DFT results

Task: estimate the rev-vdW-DF2 result for the reaction SiH3CH3* → CH3* + SiH3* on Si-terminated IrSi(011) (axes b < a < c) precovered with 4.4 PF3 per nm² (slab cell with a surface area of 1.57 nm²).
Answer: C-Si separation at the saddle point for the dissociating bond 2.39 Å, magnitude of the TS imaginary frequency with the slab atoms held fixed 235 cm-1, q_ads(TS), net Bader charge -0.08 e and E_ZPE(TS) − E_ZPE(IS) -0.01 eV